First-principles data

compound, case, method, remark, C_Q (e²qQ/h) of ⁶⁷Zn [MHz]
"amorphous multicomponent oxide with In, Ga and Zn cations in a mole ratio of 2:1:3", "Zn atom (bonded to 4 O; 3.48 Å from the defect) (the higher in coupling of 2 such) at an O vacancy (charge 0; the missing O was bonded to 2 In and 1 Zn; nearest metals Zn at 1.7 Å, In at 1.9 Å, In at 2.1 Å, In at 3.3 Å and Zn at 3.5 Å)", HSE06 on r²SCAN geometries, such values missed their lab check; a learned potential made the glass; it may ionize in a larger cell, 23.3